Calculations on the reaction GeH3Cl(g) → GeH3* + Cl* (dissociative adsorption; GeH3 goes to the Si rest atom and Cl to the Si adatom) at an adatom and the nearest rest atom (bare Si and bare Si) on clean Si(111)-(2×2) with adatoms (A = 1.54 nm² per surface cell) with transition-state theory on r²SCAN+rVV10 (remark: this method missed its lab check on barriers) yield a log10 k (s⁻¹) for barrier crossing from the adsorbed state, 800 °C of 10.4.

With transition-state theory on rev-vdW-DF2//r²SCAN+rVV10, we obtain for the etch step (*Si)2(*SiH)GeF + HF(g) → (*Si)2GeF2 + *SiH2 (HF breaking the Ge-Si dimer bond) on Si0.5Ge0.5(100)-(2×1) with one H per dimer atom (Ge site with initial d(Ge–F) = 1.76 Å and d(Ge–Si) = 2.40, 2.41, 2.45 Å, 1.22 nm² supercell) (remark: r2SCAN+rVV10 missed its lab check on barriers; one random arrangement of the alloy) a log10 k (k in s⁻¹) at 25 °C, starting from the adsorbed state of -11.6, a log10 k (k in s⁻¹) at 250 °C, starting from the adsorbed state of -1.1 and a log10 k (k in s⁻¹) at 600 °C, starting from the adsorbed state of 4.4.

Calculations on the reaction NH2* + H* → NH3(g) (recombinative desorption) at two neighbouring top atoms (In-NH2 and In-H) on H-terminated InN(0001) apart from the reaction site (H on 3 of every 4 surface atoms, 1.30 nm² slab cell) with transition-state theory on RPBE//r²SCAN+rVV10 (remark: r2SCAN+rVV10 missed its lab check on barriers; the surface rearranged as it relaxed) yield a decadic logarithm of the kinetic constant for passing over the barrier, k in s⁻¹, at 400 °C of 5.8, a decadic logarithm of the kinetic constant for passing over the barrier, k in s⁻¹, at 550 °C of 7.3 and a decadic logarithm of the kinetic constant for passing over the barrier, k in s⁻¹, at 700 °C of 8.3.

With transition-state theory on RPBE//r²SCAN+rVV10, we obtain for the etch step *Ru + *O → RuO(g) (the Ru is an adatom, and takes O from the terrace) on Ru(10-10) + 1.1 O nm⁻² (terrace) (surface area of 0.92 nm² per cell) (remark: not checked against measurements; a structure isn't fully relaxed; its electronic state is in doubt; r2SCAN+rVV10's magnetism here may be an artefact; the products lie above the transition state) a decimal logarithm of the rate constant for surmounting the barrier (s⁻¹) at T = 25 °C of -0.6, a decimal logarithm of the rate constant for surmounting the barrier (s⁻¹) at T = 250 °C of 5.2 and a decimal logarithm of the rate constant for surmounting the barrier (s⁻¹) at T = 600 °C of 8.4.

With transition-state theory on rev-vdW-DF2//r²SCAN+rVV10, we obtain for the reaction O-H* + AlCl3 → O-AlCl2* + HCl (first ligand exchange) on chlorinated α-Al2O3 (0001) surface with 5.1 terminal Cl and 5.1 bridging OH per nm² (in-plane supercell area of 1.37 nm²) (remark: r2SCAN+rVV10 missed its lab check on barriers; a higher saddle may lie on the way) a log10 k for the surface reaction of the adsorbed reactant (k in s⁻¹, 300 °C) of -2.6 and a log10 k for the surface reaction of the adsorbed reactant (k in s⁻¹, 400 °C) of -0.5.

Calculations on the etch step (*O)Si(CH3)3 + HF(g) + NH3(g) → *OH + NH3(g) + SiF(CH3)3(g) (HF breaking the last Si-O back bond, with NH3 as the proton's relay) on trimethylsilylated α-cristobalite SiO2(101) with 2.4 OSiMe3 and 2.4 OH per nm² (surface area of 1.63 nm² per cell) with transition-state theory on rev-vdW-DF2//r²SCAN+rVV10 (remark: r2SCAN+rVV10 missed its lab check on barriers) yield a log10 k (k in s⁻¹) at 25 °C, starting from the adsorbed state of -8.7, a log10 k (k in s⁻¹) at 250 °C, starting from the adsorbed state of 0.4 and a log10 k (k in s⁻¹) at 600 °C, starting from the adsorbed state of 5.2.

Calculations on the reaction O-H* + BCl3 → O-BCl2* + HCl (first ligand exchange) on hydroxylated m-HfO2(-111) (2.3 terminal OH nm⁻², 2.3 bridging OH nm⁻²) (in-plane supercell area of 1.31 nm²) with transition-state theory on HSE06-D3(BJ)//r²SCAN+rVV10 (remark: r2SCAN+rVV10 missed its lab check on barriers; a higher saddle may lie on the way; other bonds change too; the products lie above the transition state; the saddle may be that of another motion) yield a log10 k for the surface reaction of the adsorbed reactant (k in s⁻¹, 100 °C) of 4.0, a log10 k for the surface reaction of the adsorbed reactant (k in s⁻¹, 200 °C) of 6.2, a log10 k for the surface reaction of the adsorbed reactant (k in s⁻¹, 300 °C) of 7.7 and a log10 k for the surface reaction of the adsorbed reactant (k in s⁻¹, 400 °C) of 8.7.

Calculations on the ligand transfer F* + CH3OH → OCH3* + HF, which hands OCH3 to a top Ga atom (originally bonded to 3 F and 2 O) on fluorinated β-Ga2O3(010) with 11.6×10¹⁴ F/cm² (surface area of 1.37 nm² per cell) with transition-state theory on HSE06-D3(BJ)//r²SCAN+rVV10 (remark: r2SCAN+rVV10 missed its lab check on barriers; the products lie above the transition state; the surface is metastable, as it has a lower form) yield a log10 k (k in s⁻¹) at 150 °C, starting from the adsorbed state of -0.3, a log10 k (k in s⁻¹) at 250 °C, starting from the adsorbed state of 2.3 and a log10 k (k in s⁻¹) at 350 °C, starting from the adsorbed state of 4.1.

Calculations on the reaction SiH2Cl2 → SiH2Cl* + Cl* (dissociative adsorption) on bare TiN(100) (1.16 nm² cell) with transition-state theory on rev-vdW-DF2//r²SCAN+rVV10 (remark: r2SCAN+rVV10 missed its lab check on barriers; its electronic state is in doubt) yield a log10 k (s⁻¹) for barrier crossing from the adsorbed state, 100 °C of 8.9, a log10 k (s⁻¹) for barrier crossing from the adsorbed state, 200 °C of 9.9, a log10 k (s⁻¹) for barrier crossing from the adsorbed state, 300 °C of 10.6 and a log10 k (s⁻¹) for barrier crossing from the adsorbed state, 400 °C of 11.0.

With transition-state theory on ωB97M-V//r²SCAN+rVV10, we obtain for the ligand transfer F* + GaCl3 → Cl* + GaFCl2, which hands Cl to a top La atom (originally bonded to 9 F) on (0001) facet of LaF3 (surface area of 1.33 nm² per cell) (remark: r2SCAN+rVV10 missed its lab check on barriers; a higher saddle may lie on the way; a lower path may exist; the products lie above the transition state) a log10 k (k in s⁻¹) at 150 °C, starting from the adsorbed state of -0.8, a log10 k (k in s⁻¹) at 250 °C, starting from the adsorbed state of 1.7 and a log10 k (k in s⁻¹) at 350 °C, starting from the adsorbed state of 3.4.

Calculations on the reaction AlCl3(g) → AlCl2* + Cl* (dissociative adsorption; AlCl2 goes to the N atom and Cl to the Al atom) at two top atoms that face each other across a trough (bare Al and bare N) on clean AlN(10-10) (1.23 nm² cell) with transition-state theory on r²SCAN+rVV10 (remark: this method missed its lab check on barriers) yield a log10 k for the surface reaction of the adsorbed reactant (k in s⁻¹, 1100 °C) of 12.0, a log10 k for the surface reaction of the adsorbed reactant (k in s⁻¹, 1350 °C) of 12.1 and a log10 k for the surface reaction of the adsorbed reactant (k in s⁻¹, 1600 °C) of 12.2.

With transition-state theory on RPBE//r²SCAN+rVV10, we obtain for the reaction O-SnMe3* + H2O → O-SnMe2(OH)* + CH4 (co-reactant's ligand exchange; following O-H* + SnMe4 → O-SnMe3* + CH4; the grafted Sn is bonded to one O of the surface) on hydroxylated rutile SnO2(110) with 4.7 terminal OH and 4.7 bridging OH per nm² (A = 1.29 nm² per surface cell) (remark: r2SCAN+rVV10 missed its lab check on barriers; other bonds change too; sensitive to the slab's thickness) a log10 k (s⁻¹) for barrier crossing from the adsorbed state, 300 °C of -0.8.

With transition-state theory on r²SCAN+rVV10, we obtain for the reaction N-H* + N-Ti(OiPr)3* → (N)2Ti(OiPr)2* + iPrOH (later ligand exchange; following N-H* + Ti(OiPr)4 → N-Ti(OiPr)3* + iPrOH; the grafted Ti is bonded to one NH of the surface) on β-Si3N4(0001) terminated with 6.0 NH2 and 6.0 NH groups per nm² (in-plane supercell area of 1.50 nm²) (remark: this method missed its lab check on barriers; may be largely strain; the products lie above the transition state) a barrier-crossing rate constant at 100 °C expressed as log10(k/s⁻¹) of -2.1, a barrier-crossing rate constant at 200 °C expressed as log10(k/s⁻¹) of 0.9, a barrier-crossing rate constant at 300 °C expressed as log10(k/s⁻¹) of 2.8 and a barrier-crossing rate constant at 400 °C expressed as log10(k/s⁻¹) of 4.2.

With transition-state theory on HSE06-D3(BJ)//r²SCAN+rVV10, we obtain for the reaction AsH2C(CH3)3(g) + Cl* → AsHC(CH3)3* + HCl(g) (exchange with a surface group; the molecule's H atom bonds to the surface group's Cl atom, and the rest of the molecule stays on the surface) at a surface In atom on otherwise clean InP(001)-2×4 with mixed dimers (a neighbouring P bears H, 2.77 nm² cell) (remark: not checked against measurements; a higher saddle may lie on the way; the barrier may be largely the molecule's release from another site; the products lie above the transition state) a log10 k for the surface reaction of the adsorbed reactant (k in s⁻¹, 400 °C) of -1.1, a log10 k for the surface reaction of the adsorbed reactant (k in s⁻¹, 550 °C) of 1.4 and a log10 k for the surface reaction of the adsorbed reactant (k in s⁻¹, 700 °C) of 3.1.

Calculations on the etch step *TaBr + *Br → TaBr2(g) (the Ta is an adatom, and takes Br from the terrace) on Ta(110) with 3.3 Br per nm² on its terrace (1.23 nm² cell) with transition-state theory on r²SCAN+rVV10 (remark: not checked against measurements; the products lie above the transition state; the saddle may be that of another motion) yield a decimal logarithm of the rate constant for surmounting the barrier (s⁻¹) at T = 25 °C of 3.0, a decimal logarithm of the rate constant for surmounting the barrier (s⁻¹) at T = 250 °C of 7.2 and a decimal logarithm of the rate constant for surmounting the barrier (s⁻¹) at T = 600 °C of 9.5.

Calculations on the reaction InMe3 → InMe2* + Me* (dissociative adsorption) on uncovered (10-10) face of ZnO in the wurtzite structure (A = 1.34 nm² per surface cell) with transition-state theory on ωB97M-V//r²SCAN+rVV10 (remark: r2SCAN+rVV10 missed its lab check on barriers; a lower path may exist) yield a log10 k (s⁻¹) for barrier crossing from the adsorbed state, 100 °C of 3.1, a log10 k (s⁻¹) for barrier crossing from the adsorbed state, 200 °C of 5.0, a log10 k (s⁻¹) for barrier crossing from the adsorbed state, 300 °C of 6.2 and a log10 k (s⁻¹) for barrier crossing from the adsorbed state, 400 °C of 7.1.

With transition-state theory on HSE06-D3(BJ)//r²SCAN+rVV10, we obtain for the reaction SiH3* → SiH2* + H* (decomposition of an adsorbed fragment; the group's H moves to a surface As atom that is three or more bonds from its site, and its Si atom bonds to a surface Ga atom that is two bonds from its site) at a threefold atom at the trench's edge and the dimer atom that it bears (Ga-SiH3 and As-H) on otherwise clean (001) surface of GaAs in the β2(2×4) structure (A = 2.55 nm² per surface cell) (remark: r2SCAN+rVV10 missed its lab check on barriers) a decadic logarithm of the kinetic constant for passing over the barrier, k in s⁻¹, at 400 °C of -0.6, a decadic logarithm of the kinetic constant for passing over the barrier, k in s⁻¹, at 550 °C of 1.7 and a decadic logarithm of the kinetic constant for passing over the barrier, k in s⁻¹, at 700 °C of 3.4.

With transition-state theory on HSE06-D3(BJ)//r²SCAN+rVV10, we obtain for the reaction N-GaMe2* + N2H4 → N-GaMe(NHNH2)* + CH4 (co-reactant's ligand exchange; following N-H* + GaMe3 → N-GaMe2* + CH4; the grafted Ga is bonded to one N and one NH2 of the surface) on GaN(10-10), with one NH2 on each top Ga and one H on each top N (0.99 nm² cell) (remark: r2SCAN+rVV10 missed its lab check on barriers) a log10 k for the surface reaction of the adsorbed reactant (k in s⁻¹, 100 °C) of -12.6, a log10 k for the surface reaction of the adsorbed reactant (k in s⁻¹, 200 °C) of -7.2, a log10 k for the surface reaction of the adsorbed reactant (k in s⁻¹, 300 °C) of -3.7 and a log10 k for the surface reaction of the adsorbed reactant (k in s⁻¹, 400 °C) of -1.2.

Calculations on the ligand transfer O* + SiF4 → O-SiF3* + F*, which hands F to a top Y atom (originally bonded to 5 O) on bare bixbyite-type Y2O3(111) (surface area of 1.94 nm² per cell) with transition-state theory on RPBE//r²SCAN+rVV10 (remark: not checked against measurements; the barrier may be largely the molecule's release from another site; the ligand ends on another atom) yield a log10 k (k in s⁻¹) at 150 °C, starting from the adsorbed state of 10.7, a log10 k (k in s⁻¹) at 250 °C, starting from the adsorbed state of 11.2 and a log10 k (k in s⁻¹) at 350 °C, starting from the adsorbed state of 11.6.

Calculations on the reaction O-H* + O-AlMe(OiPr)* → (O)2Al(OiPr)* + CH4 (later ligand exchange; following O-H* + AlMe2(OiPr) → O-AlMe(OiPr)* + CH4; the grafted Al is bonded to one O and one OH of the surface) on amorphous Ta2O5 surface bearing 4.7 OH groups per nm² (A = 1.27 nm² per surface cell) with transition-state theory on RPBE//r²SCAN+rVV10 (remark: r2SCAN+rVV10 missed its lab check on barriers; may be largely strain; one patch of a glass that a learned potential made) yield a decadic logarithm of the kinetic constant for passing over the barrier, k in s⁻¹, at 100 °C of 0.8, a decadic logarithm of the kinetic constant for passing over the barrier, k in s⁻¹, at 200 °C of 3.2, a decadic logarithm of the kinetic constant for passing over the barrier, k in s⁻¹, at 300 °C of 4.8 and a decadic logarithm of the kinetic constant for passing over the barrier, k in s⁻¹, at 400 °C of 5.9.